{"compound": "La3CuO5", "space_group": "P21/m", "method": "DFT (r2SCAN)", "density ρ [g/cm³]": 5.74, "energy relative to competing phases [meV atom⁻¹]": 94, "E_coh [eV/atom]": 6.40}
{"compound": "RbCr3O8", "space_group": "P-3", "method": "DFT (r2SCAN)", "remark": "the magnetic order is undecided", "magnetization M [μB/atom]": 0.2}
{"compound": "Nb2Ni3P4", "space_group": "P2_1/m", "method": "r²SCAN+rVV10", "formation energy from the elements [eV/atom]": -0.8}
{"compound": "YMn2AlZr2N6", "space_group": "Cm", "method": "DFT (r2SCAN)", "theoretical direct gap Eg^dir [eV]": 2.14}
{"compound": "Al2MoO6", "space_group": "P2_1/c", "method": "DFT (r2SCAN)", "mean atomic volume [Å³ per atom]": 10}
{"compound": "Cu2FeRh3O7", "space_group": "R3m", "method": "hybrid DFT (HSE06)", "mean atomic volume [Å³ per atom]": 11}
{"compound": "cubic beryllium nitride", "method": "r²SCAN+rVV10", "formation energy from the elements [eV/atom]": -1.3, "lab value": "formation enthalpy -558.6 kJ/mol (298 K)"}
{"compound": "BeAlVSiO6", "space_group": "Pna2_1", "method": "r²SCAN+U", "shear modulus [GPa]": 152, "Young's modulus E [GPa]": 377}
{"compound": "Ag2HfSiO5", "space_group": "Pna21", "method": "DFT (r2SCAN)", "theoretical E_gap [eV]": 1.7}
{"compound": "CrNb5O6", "space_group": "P4/mmm", "system": "double counting: following, bands: pbesol, kelvin: 600", "method": "PBEsol+DMFT at 600 K, paramagnetic", "Eg (DMFT, paramagnetic) [eV]": 0.0, "long-time local moment from DMFT [μB]": 2.93, "instantaneous on-site magnetic moment m_inst (DMFT) [μB]": 3.29}
{"compound": "Pt3Zn5Sn2", "space_group": "P-6m2", "method": "DFT (r2SCAN)", "formation energy from the elements [eV/atom]": -0.5}
{"compound": "TlGaAs2", "space_group": "I-42d", "method": "r²SCAN+rVV10", "K0 [GPa]": 60}